r2SCAN+rVV10 with HSE06 band edges run on Al(100) [Fm-3m] contact on GeAsSe(001) [Pnna] (remark: this method failed a lab check: a barrier's change between two metals on one substrate) finished: n-type Schottky barrier = 1.10 eV, p-type Schottky barrier = 1.18 eV
r2SCAN run on ZrRuSi/Si(001) finished: specific interfacial energy = 1.00 J m⁻²
dielectric-dependent PBE0 run on Hf0.8Be0.2O1.8–Si interface (remark: a learned potential made the glass; this method failed its lab check) finished: calculated Eg (insulator) = 6.263 eV
HSE06 with spin–orbit coupling run on Si0.0625Ge0.9375/Si0.375Ge0.625 heterostructure on Si0.25Ge0.75(001) finished: conduction-band edge of Si0.375Ge0.625 above that of Si0.0625Ge0.9375 = -0.183 eV, valence-band edge of Si0.0625Ge0.9375 above that of Si0.375Ge0.625 = 0.273 eV, calculated band gap of Si0.0625Ge0.9375 = 0.778 eV, calculated band gap of Si0.375Ge0.625 = 0.869 eV
r2SCAN with hybrid band edges run on amorphous Dy2Mg2O5 on GaN (remark: a learned potential made the glass; this method failed a lab check: barrier for electrons; 4f levels left out) finished: CBO (Dy2Mg2O5 relative to GaN) = 1.239 eV
r2SCAN+rVV10 run on KLuS2(0001) [R-3m]/NdOBr(001) [P4/nmm] junction finished: work of separation = 0.16 J m⁻², minimum interfacial distance = 3.47 Å, interfacial dipole = -0.70 eV
r2SCAN+rVV10 with HSE06 band edges run on Pd3B(010) [Pnma] contact on TiO2(110) [P4_2/mnm] (remark: this method failed a lab check: a barrier's change between two metals on one substrate) finished: n-type Schottky barrier = 0.50 eV, p-type Schottky barrier = 2.87 eV
r2SCAN run on Ta2Ni/β-Ga2O3(010) finished: specific interfacial energy = 0.76 J m⁻²
r2SCAN+rVV10 run on MoO2(100) [P4_2/mnm]/CoPt(100) [P4/mmm] junction finished: work of separation = 1.59 J m⁻², minimum interfacial distance = 1.81 Å, work function difference (MoO2 minus CoPt) = 1.87 eV
r2SCAN+rVV10 with HSE06 band edges run on CuBr(100) [F-43m] on top of AlInP2(001) [P-4m2] [zincblende (100)], lattice match 4 (remark: this method missed its lab check) finished: valence-band edge of CuBr above that of AlInP2 = 0.19 eV, conduction-band edge of CuBr above that of AlInP2 = 0.19 eV
HSE06 with r2SCAN's spin-orbit shift run on monolayer HfS2 stacked on monolayer In2Se3-up finished: calculated band gap of In2Se3-up = 1.504 eV, calculated band gap of HfS2 = 2.007 eV
r2SCAN+rVV10 run on CuZn(110) on ThO2(111) (fluorite structure) (remark: this method failed a lab check: a work of adhesion's change between two substrates) finished: work of separation = 0.75 J m⁻², work of adhesion (capped at twice the metal surface energy) = 0.75 J m⁻², wetting angle = 122 deg